Calculated properties

formula & system & functional & remark & result \\
\hline
dissociation of adsorbed Al(N(CH$_{3}$)$_{2}$)(Cp) into adsorbed Al(Cp) and N(CH$_{3}$)$_{2}$ fragments on the Al/Ir-terminated IrAl(110) surface & - & harmonic transition-state theory on rev-vdW-DF2 & this method missed its lab check on barriers; an adsorbate's ring lies on the surface, and has nearly left its metal; the barrier may be far too high, as the path may not begin at the reactant's lowest pose & decadic logarithm of the forward rate coefficient in s⁻¹ at 200 °C 0.6; decadic logarithm of the forward rate coefficient in s⁻¹ at 300 °C 2.8; decadic logarithm of the forward rate coefficient in s⁻¹ at 400 °C 4.5 \\
reaction Ru(cymene)(chd)* + O* → Ru(cymene)* + cyclo[CH(O)CH2CH2CHCHCH]* on Ru(10-15) & chd: 1,3-cyclohexadiene, cymene: p-cymene & harmonic transition-state theory on RPBE//rev-vdW-DF2 & an adsorbate's ring lies on the surface, and has nearly left its metal; the barrier may be far too high, as the path may not begin at the reactant's lowest pose; only an estimate, as no saddle converged & base-10 logarithm of the per-site forward rate constant in s⁻¹ at 200 °C and unit coverages -0.8; base-10 logarithm of the per-site forward rate constant in s⁻¹ at 300 °C and unit coverages 1.7; base-10 logarithm of the per-site forward rate constant in s⁻¹ at 400 °C and unit coverages 3.5; log₁₀(k_−1/s⁻¹), reverse step, per site with θ = 1 for each reacting adsorbate, T = 300 °C 8.2 \\
AlH(CH$_{3}$)$_{2}$(ad) → Al(CH$_{3}$)$_{2}$(ad) + H(ad) on Al/Rh-terminated RhAl(110) precovered with CH$_{2}$CHCH$_{2}$ at 3.0 × 10¹⁴ cm⁻² & cell cross-section 1.01 nm^2 & harmonic transition-state theory on optB88-vdW//rev-vdW-DF2 & the same calculation in rev-vdW-DF2 missed its lab check on clean surfaces' barriers & decadic logarithm of the forward rate coefficient in s⁻¹ at 200 °C 11.5; decadic logarithm of the forward rate coefficient in s⁻¹ at 300 °C 11.8; decadic logarithm of the forward rate coefficient in s⁻¹ at 400 °C 12.0; log₁₀(k_−1/s⁻¹), reverse step, per site with θ = 1 for each reacting adsorbate, T = 300 °C 10.4; log10 of the probability of reaction per impinging gas molecule at 300 °C, provided the layer does not block it 0.0 \\
the reaction Ni(CH2CHCH2)(Cp)* → Ni(Cp)* + CH2CHCH2* on Si-terminated NiSi2(111) precovered with 5.2 CH3 per nm² & 1.15 nm² cell & harmonic transition-state theory on optB88-vdW//rev-vdW-DF2 & the same calculation in rev-vdW-DF2 missed its lab check on clean surfaces' barriers; DFT didn't follow the whole path; may be too fast, as any rise to the separated fragments isn't counted & decadic logarithm of the forward rate coefficient in s⁻¹ at 200 °C 9.1; decadic logarithm of the forward rate coefficient in s⁻¹ at 300 °C 10.0; decadic logarithm of the forward rate coefficient in s⁻¹ at 400 °C 10.6; log10 of the probability of reaction per impinging gas molecule at 300 °C, provided the layer does not block it -1.8 \\
dissociation of adsorbed N$_{2}$H$_{4}$ into adsorbed NH$_{2}$NH and H on Br-precovered Mo(321) (6.3 Br atoms per nm²) & cell cross-section 1.11 nm^2 & harmonic transition-state theory on rev-vdW-DF2 & this method missed its lab check on clean surfaces' barriers; the barrier may be too high, as the path starts above the reactants' lowest state & decadic logarithm of the forward rate coefficient in s⁻¹ at 200 °C 7.2; decadic logarithm of the forward rate coefficient in s⁻¹ at 300 °C 8.2; decadic logarithm of the forward rate coefficient in s⁻¹ at 400 °C 8.9; log₁₀(k_−1/s⁻¹), reverse step, per site with θ = 1 for each reacting adsorbate, T = 300 °C -0.2 \\
elementary step RhF$_{6}$* → RhF$_{5}$* + F* on CH$_{3}$-covered Rh(111) with 6.0 preadsorbed CH$_{3}$ per nm² & cell cross-section 1.01 nm^2 & harmonic transition-state theory on r2SCAN+rVV10//rev-vdW-DF2 & the same calculation in rev-vdW-DF2 missed its lab check on clean surfaces' barriers; the energy of spin polarization is rev-vdW-DF2's; the search may have missed a lower arrangement of the layer; the slab's lower magnetic state isn't used; may be too fast, as any rise to the separated fragments isn't counted & decadic logarithm of the forward rate coefficient in s⁻¹ at 200 °C 7.3; decadic logarithm of the forward rate coefficient in s⁻¹ at 300 °C 8.3; decadic logarithm of the forward rate coefficient in s⁻¹ at 400 °C 8.9 \\
Ni(CO)$_{4}$* → Ni(CO)$_{3}$* + CO* on the (110) face of NiAl, Al/Ni-terminated, with 4.3 C$_{2}$H$_{5}$ nm⁻² preadsorbed & cell cross-section 0.94 nm^2 & harmonic transition-state theory on RPBE//rev-vdW-DF2 & the layer rearranges into a higher form than its reference, and a lower one may exist; may be too fast, as any rise to the separated fragments isn't counted; the reactant is unbound in this method, so this means little & decadic logarithm of the forward rate coefficient in s⁻¹ at 200 °C 10.5; decadic logarithm of the forward rate coefficient in s⁻¹ at 300 °C 10.9; decadic logarithm of the forward rate coefficient in s⁻¹ at 400 °C 11.1 \\
elementary step CCCHCHCC* + * → CCHCHCC* + C* on Ir(100) & - & harmonic transition-state theory on rev-vdW-DF2 & this method missed its lab check on barriers & decadic logarithm of the forward rate coefficient in s⁻¹ at 200 °C -1.4; decadic logarithm of the forward rate coefficient in s⁻¹ at 300 °C 1.1; decadic logarithm of the forward rate coefficient in s⁻¹ at 400 °C 2.9; log₁₀(k_−1/s⁻¹), reverse step, per site with θ = 1 for each reacting adsorbate, T = 300 °C 0.7 \\
conversion of adsorbed CHCHCHCHCHO and adsorbed oxygen into adsorbed CHCHCHCHCO and adsorbed OH on Pt(111) & - & harmonic transition-state theory on RPBE//rev-vdW-DF2 & - & base-10 logarithm of the per-site forward rate constant in s⁻¹ at 200 °C and unit coverages 1.3; base-10 logarithm of the per-site forward rate constant in s⁻¹ at 300 °C and unit coverages 3.3; base-10 logarithm of the per-site forward rate constant in s⁻¹ at 400 °C and unit coverages 4.8; log₁₀(k_−1/s⁻¹), reverse step, per site with θ = 1 for each reacting adsorbate, T = 300 °C -0.7 \\
reaction H2* + I* → HI* + H* on Al/Cu-terminated η2-CuAl(001) (axes b < c < a) & - & harmonic transition-state theory on RPBE//rev-vdW-DF2 & - & base-10 logarithm of the per-site forward rate constant in s⁻¹ at 200 °C and unit coverages -4.5; base-10 logarithm of the per-site forward rate constant in s⁻¹ at 300 °C and unit coverages -1.9; base-10 logarithm of the per-site forward rate constant in s⁻¹ at 400 °C and unit coverages 0.0; log₁₀(k_−1/s⁻¹), reverse step, per site with θ = 1 for each reacting adsorbate, T = 300 °C 12.4 \\
elementary step HCN* → CH* + N* on the N-precovered (2.0 per nm²) Si-terminated NbSi$_{2}$(10$\bar{1}$2) surface & cell cross-section 1.53 nm^2 & harmonic transition-state theory on r2SCAN+rVV10//rev-vdW-DF2 & the same calculation in rev-vdW-DF2 missed its lab check on clean surfaces' barriers; the surface itself rearranges; the search may have missed a lower arrangement of the layer & decadic logarithm of the forward rate coefficient in s⁻¹ at 200 °C 3.2; decadic logarithm of the forward rate coefficient in s⁻¹ at 300 °C 5.0; decadic logarithm of the forward rate coefficient in s⁻¹ at 400 °C 6.2; log₁₀(k_−1/s⁻¹), reverse step, per site with θ = 1 for each reacting adsorbate, T = 300 °C -3.6 \\
SiCl$_{2}$F* → SiClF* + Cl* on the Si/Ti-terminated C54-TiSi$_{2}$(131) surface (lattice parameters a < b < c) & - & harmonic transition-state theory on r2SCAN+rVV10//rev-vdW-DF2 & the same calculation in rev-vdW-DF2 missed its lab check on barriers & decadic logarithm of the forward rate coefficient in s⁻¹ at 200 °C 11.6; decadic logarithm of the forward rate coefficient in s⁻¹ at 300 °C 11.8; decadic logarithm of the forward rate coefficient in s⁻¹ at 400 °C 12.0; log₁₀(k_−1/s⁻¹), reverse step, per site with θ = 1 for each reacting adsorbate, T = 300 °C 3.5 \\
Al(CH$_{3}$)$_{2}$BrCl* → Al(CH$_{3}$)$_{2}$Cl* + Br* step on Al-terminated D0₂₃-ZrAl$_{3}$(110) & - & harmonic transition-state theory on optB88-vdW//rev-vdW-DF2 & the same calculation in rev-vdW-DF2 missed its lab check on barriers; DFT didn't follow the whole path & decadic logarithm of the forward rate coefficient in s⁻¹ at 200 °C 7.6; decadic logarithm of the forward rate coefficient in s⁻¹ at 300 °C 8.5; decadic logarithm of the forward rate coefficient in s⁻¹ at 400 °C 9.1; log₁₀(k_−1/s⁻¹), reverse step, per site with θ = 1 for each reacting adsorbate, T = 300 °C 6.0 \\
reaction Cu(P(CH3)3)(acac)* → Cu(acac)* + P(CH3)3* on Al-terminated θ-CuAl2(001) precovered with 2.7 CH3CH(CH2)CH3 per nm² & 1.83 nm² cell, acac: acetylacetonate & harmonic transition-state theory on RPBE//rev-vdW-DF2 & the surface itself rearranges; a bond is so stretched that an adsorbate may be little more than its pieces; the layer rearranges into a higher form than its reference, and a lower one may exist; an adsorbed state may be short-lived; it may split as it lands; the saddle has no imaginary mode on a rigid slab; the search may have missed a lower arrangement of the layer; may be too fast, as any rise to the separated fragments isn't counted; further bonds break past the saddle & decadic logarithm of the forward rate coefficient in s⁻¹ at 200 °C 0.4; decadic logarithm of the forward rate coefficient in s⁻¹ at 300 °C 2.5; decadic logarithm of the forward rate coefficient in s⁻¹ at 400 °C 3.9 \\
reaction SiH3CH3* → CH3* + SiH3* on Si-terminated PtSi(011) (axes b < a < c) precovered with 6.3 Cl per nm² & cell cross-section 1.58 nm^2 & harmonic transition-state theory on rev-vdW-DF2 & this method missed its lab check on clean surfaces' barriers; the surface itself rearranges; only an estimate, as no saddle converged & decadic logarithm of the forward rate coefficient in s⁻¹ at 200 °C -11.6; decadic logarithm of the forward rate coefficient in s⁻¹ at 300 °C -7.8; decadic logarithm of the forward rate coefficient in s⁻¹ at 400 °C -5.1; log₁₀(k_−1/s⁻¹), reverse step, per site with θ = 1 for each reacting adsorbate, T = 300 °C -2.2 \\
the reaction Si2Cl6* → SiCl2SiCl3* + Cl* on Ni/Si-terminated NiSi(111) precovered with 1.9 dmap per nm² & 1.54 nm² cell, dmap: 1-dimethylamino-2-propoxide & harmonic transition-state theory on RPBE//rev-vdW-DF2 & the layer has a lower arrangement that the search missed; the saddle is mainly another motion than the bond's breaking; may be too fast, as any rise to the separated fragments isn't counted; the reactant is unbound in this method, so this means little & decadic logarithm of the forward rate coefficient in s⁻¹ at 200 °C -2.3; decadic logarithm of the forward rate coefficient in s⁻¹ at 300 °C 0.2; decadic logarithm of the forward rate coefficient in s⁻¹ at 400 °C 1.9 \\
dissociation of adsorbed Al(CH$_{3}$CH(CH$_{2}$)CH$_{3}$)F into adsorbed AlF and CH$_{3}$CH(CH$_{2}$)CH$_{3}$ on Al-terminated Ni$_{2}$Al$_{3}$(10$\bar{1}$1) & - & harmonic transition-state theory on optB88-vdW//rev-vdW-DF2 & the same calculation in rev-vdW-DF2 missed its lab check on barriers & decadic logarithm of the forward rate coefficient in s⁻¹ at 200 °C 5.1; decadic logarithm of the forward rate coefficient in s⁻¹ at 300 °C 6.4; decadic logarithm of the forward rate coefficient in s⁻¹ at 400 °C 7.4; log₁₀(k_−1/s⁻¹), reverse step, per site with θ = 1 for each reacting adsorbate, T = 300 °C 3.1 \\
cleavage of SiH$_{4}$* into SiH$_{3}$* + H* on a CoSi$_{2}$(111) slab terminated by Si and pre-covered by 3.4 acac per nm² & 1.49 nm² cell, acac: acetylacetonate & harmonic transition-state theory on rev-vdW-DF2 & this method missed its lab check on clean surfaces' barriers; the surface itself rearranges; the layer rearranges into a lower form than its reference; the layer has a lower arrangement that the search missed; counts from the reactant's rearranged layer; the top may be too high, as its layer is in a higher form than the reactant's & decadic logarithm of the forward rate coefficient in s⁻¹ at 200 °C -5.0; decadic logarithm of the forward rate coefficient in s⁻¹ at 300 °C -2.4; decadic logarithm of the forward rate coefficient in s⁻¹ at 400 °C -0.6 \\
MoO$_{2}$Br$_{2}$* → MoOBr$_{2}$* + O* on H-precovered, Si-terminated tetragonal MoSi$_{2}$(112) (7.3 H/nm²) & cell cross-section 1.24 nm^2 & harmonic transition-state theory on optB88-vdW//rev-vdW-DF2 & the same calculation in rev-vdW-DF2 missed its lab check on clean surfaces' barriers; the surface itself rearranges; the layer rearranges into a higher form than its reference, and a lower one may exist; may be too fast, as any rise to the separated fragments isn't counted & decadic logarithm of the forward rate coefficient in s⁻¹ at 200 °C 6.7; decadic logarithm of the forward rate coefficient in s⁻¹ at 300 °C 7.9; decadic logarithm of the forward rate coefficient in s⁻¹ at 400 °C 8.7; log10 of the probability of reaction per impinging gas molecule at 300 °C, provided the layer does not block it 0.0 \\
the reaction Si3H8* → SiH3SiH2* + SiH3* on Co/Si-terminated CoSi(100) precovered with 1.3 iPr-amd per nm² & 1.56 nm² cell, iPr-amd: N,N'-diisopropylacetamidinate & harmonic transition-state theory on r2SCAN+rVV10//rev-vdW-DF2 & the same calculation in rev-vdW-DF2 missed its lab check on clean surfaces' barriers; an adsorbate has partly split; an adsorbed state may be short-lived; it may split as it lands; the slab's lower magnetic state isn't used & decadic logarithm of the forward rate coefficient in s⁻¹ at 200 °C 7.8; decadic logarithm of the forward rate coefficient in s⁻¹ at 300 °C 8.7; decadic logarithm of the forward rate coefficient in s⁻¹ at 400 °C 9.3 \\
SiH$_{3}$N(CH$_{3}$)$_{2}$* → SiH$_{2}$N(CH$_{3}$)$_{2}$* + H* (MnP-type RhSi(011), b < a < c, Si-terminated, precovered with 12.6 Si nm⁻²) & cell cross-section 1.58 nm^2 & harmonic transition-state theory on rev-vdW-DF2 & this method missed its lab check on clean surfaces' barriers; the search may have missed a lower arrangement of the layer; may be too fast, as any rise to the separated fragments isn't counted & decadic logarithm of the forward rate coefficient in s⁻¹ at 200 °C 8.9; decadic logarithm of the forward rate coefficient in s⁻¹ at 300 °C 9.4; decadic logarithm of the forward rate coefficient in s⁻¹ at 400 °C 9.8; base-10 logarithm of the reactive sticking coefficient at 300 °C -1.8 \\
reaction WH2Cp2* → WH2(Cp)* + (Cp)* on W(110) & - & harmonic transition-state theory on optB88-vdW//rev-vdW-DF2 & the same calculation in rev-vdW-DF2 missed its lab check on barriers; an adsorbate's ring lies on the surface, and has nearly left its metal; the barrier may be too low, as DFT didn't follow the whole path; the barrier may be far too high, as the path may not begin at the reactant's lowest pose; it probably has a faster way to split & decadic logarithm of the forward rate coefficient in s⁻¹ at 200 °C 7.5; decadic logarithm of the forward rate coefficient in s⁻¹ at 300 °C 8.4; decadic logarithm of the forward rate coefficient in s⁻¹ at 400 °C 9.0 \\
conversion of adsorbed CH$_{3}$NC(CH$_{3}$)O and adsorbed oxygen into adsorbed CH$_{3}$C(O)NCH$_{2}$ and adsorbed OH on Co(0001) & - & harmonic transition-state theory on rev-vdW-DF2 & this method missed its lab check on barriers & base-10 logarithm of the per-site forward rate constant in s⁻¹ at 200 °C and unit coverages 0.6; base-10 logarithm of the per-site forward rate constant in s⁻¹ at 300 °C and unit coverages 2.7; base-10 logarithm of the per-site forward rate constant in s⁻¹ at 400 °C and unit coverages 4.2; log₁₀(k_−1/s⁻¹), reverse step, per site with θ = 1 for each reacting adsorbate, T = 300 °C 5.1 \\
surface reaction Al(N(CH$_{3}$)$_{2}$)Cl(ads) → Al(N(CH$_{3}$)$_{2}$)(ads) + Cl(ads) on RuAl(110) with Al/Ru termination & - & harmonic transition-state theory on RPBE//rev-vdW-DF2 & - & decadic logarithm of the forward rate coefficient in s⁻¹ at 200 °C 6.4; decadic logarithm of the forward rate coefficient in s⁻¹ at 300 °C 7.4; decadic logarithm of the forward rate coefficient in s⁻¹ at 400 °C 8.1; log₁₀(k_−1/s⁻¹), reverse step, per site with θ = 1 for each reacting adsorbate, T = 300 °C 7.2 \\